Computed values

crystal, symmetry, functional, remark, enthalpy of formation [eV per atom]
ZnNbTi2, I4/mmm, rev-vdW-DF2, doubtful: it includes the strain energy of another functional's geometry, -0.08
Hf3Se3S2Te, P1, r2SCAN+rVV10, doubtful: it includes the strain energy of another functional's geometry, -1.56